Computed values

F-decorated As vacancy near the interface of In<sub>0.5</sub>Ga<sub>0.5</sub>As grown pseudomorphically on InP(001), at a depth of 0.8 Å in the In<sub>0.5</sub>Ga<sub>0.5</sub>As from interface 1 / r²SCAN (remark: one site in one model; its depth differs with its charge; not checked against measurements) / passivation energy referenced to molecular F<sub>2</sub> (negative = exothermic, E<sub>F</sub> at mid-gap of In<sub>0.5</sub>Ga<sub>0.5</sub>As) -4.19 eV / energy of passivation by HF with release of 1/2 H<sub>2</sub> (exothermic if negative), Fermi level at mid-gap of In<sub>0.5</sub>Ga<sub>0.5</sub>As -1.37 eV
O vacancy with 2 F atoms added near the interface between Si<sub>4</sub>O<sub>5</sub>N<sub>2</sub> and Si(001), depth in a-Si<sub>4</sub>O<sub>5</sub>N<sub>2</sub> = 1.5 Å, relative to interface 1 / HISS (remark: one site in one model; not checked against measurements) / reaction energy ΔE for passivation with a reservoir of F<sub>2</sub> molecules (Fermi level in the middle of the silicon band gap, negative when exothermic) -8.91 eV / passivation reaction energy (negative if exothermic) from 2 HF, releasing H2 (Fermi level at mid-gap of Si) -2.83 eV
N vacancy with added 2 F near the interface of pseudomorphic Al0.25Ga0.75N on GaN(0001), 1.0 Å into the Al0.25Ga0.75N from interface 1, the Ga face, (0001), of GaN against Al0.25Ga0.75N / HISS (remark: one site in one model; not checked against measurements) / passivation energy referenced to molecular F<sub>2</sub> (negative = exothermic, E<sub>F</sub> at mid-gap of GaN) -7.23 eV / passivation reaction energy (negative if exothermic) from 2 HF, releasing H2 (Fermi level at mid-gap of GaN) -1.15 eV
SiO2 on Si0.75Ge0.25(001) strained to Si, Si dangling bond (backed by two Si and one Ge, a model of the Pb1 centre) with added F near the interface, 1.0 Å into the Si0.75Ge0.25 from interface 1 / HSE06 (remark: one site in one model; the site was built around H, so may be tight; a lower structure may be missing; not checked against measurements) / passivation energy referenced to molecular F<sub>2</sub> (negative = exothermic, E<sub>F</sub> at mid-gap of Si<sub>0.75</sub>Ge<sub>0.25</sub>) -4.58 eV / energy of passivation by HF with release of 1/2 H<sub>2</sub> (exothermic if negative), Fermi level at mid-gap of Si<sub>0.75</sub>Ge<sub>0.25</sub> -1.67 eV
N dangling bond (two Si back-bonds) carrying added F in the interface region of Si<sub>3</sub>N<sub>4</sub> on polar GaN, 2.7 Å into amorphous Si<sub>3</sub>N<sub>4</sub> from interface 1 (Ga face, (0001), of GaN) / r²SCAN (remark: one site in one model; the site was built around H, so may be tight; a lower structure may be missing; the passivant doesn't stay bonded at the defect; the defect moves or rebonds away from this site; not checked against measurements) / passivation energy referenced to molecular F<sub>2</sub> (negative = exothermic, E<sub>F</sub> at mid-gap of GaN) -1.64 eV / energy of passivation by HF with release of 1/2 H<sub>2</sub> (exothermic if negative), Fermi level at mid-gap of GaN 1.17 eV
a Ge dangling bond (backed by three O) with added F near the interface of GeO2 on Ge(001), 3.6 Å into the amorphous GeO2 from interface 2 / HSE06 (remark: one site in one model; a nearby site is lower; a lower state of another sort isn't counted; the site was built around H, so may be tight; a lower structure may be missing; not checked against measurements) / reaction energy ΔE for passivation with a reservoir of F<sub>2</sub> molecules (Fermi level in the middle of the germanium band gap, negative when exothermic) -4.36 eV / passivation energy with HF, releasing 1/2 H<sub>2</sub> (negative if exothermic, Fermi level at Ge midgap) -1.46 eV